{"compound": "CaLa4Si3O13", "space_group": "P6_3, No. 173", "method": "r2SCAN meta-GGA", "bulk elastic modulus [GPa]": 122}
{"compound": "Ba8RhPt2Au", "space_group": "P2/m", "method": "r2SCAN meta-GGA", "bulk elastic modulus [GPa]": 23}
{"compound": "Zr5Ga2Bi", "space_group": "I4/mcm, No. 140", "method": "r2SCAN meta-GGA", "bulk elastic modulus [GPa]": 114}
{"compound": "Bi2InNbO7", "space_group": "Imma", "method": "r2SCAN meta-GGA", "bulk elastic modulus [GPa]": 160}
{"compound": "CoNiSb4", "space_group": "P2/m, No. 10", "method": "r2SCAN meta-GGA", "bulk elastic modulus [GPa]": 102}
{"compound": "A-site-ordered spinel CuGaCr4S8", "method": "r2SCAN meta-GGA", "bulk elastic modulus [GPa]": 97}
{"compound": "Hf4N", "space_group": "Pm-3m, No. 221", "method": "r2SCAN meta-GGA", "bulk elastic modulus [GPa]": 153}
{"compound": "L21 TmAg2In", "method": "r2SCAN meta-GGA", "bulk elastic modulus [GPa]": 90}
{"compound": "BaPdAuIn", "space_group": "R3m, No. 160", "method": "r2SCAN meta-GGA", "bulk elastic modulus [GPa]": 54}
{"compound": "Y3RhAg2In3", "space_group": "P-62m, No. 189", "method": "r2SCAN meta-GGA", "bulk elastic modulus [GPa]": 86}
{"compound": "neodymium bromide", "space_group": "Cmcm, No. 63", "method": "r²SCAN+rVV10", "bulk elastic modulus [GPa]": 26}
{"compound": "BaPd2Ge", "space_group": "Pmmn, No. 59", "method": "r2SCAN meta-GGA", "bulk elastic modulus [GPa]": 60}
{"compound": "YTiNbO6", "space_group": "P2_1/c, No. 14", "method": "r2SCAN meta-GGA", "bulk elastic modulus [GPa]": 165}
{"compound": "FePd6In", "space_group": "P4/mmm, No. 123", "method": "r2SCAN meta-GGA", "bulk elastic modulus [GPa]": 171}
{"compound": "CaYMg6", "space_group": "Amm2, No. 38", "method": "r2SCAN meta-GGA", "bulk elastic modulus [GPa]": 37}
{"compound": "Li2Cu5Si4O14", "space_group": "P-1, No. 2", "method": "r2SCAN meta-GGA", "bulk elastic modulus [GPa]": 80}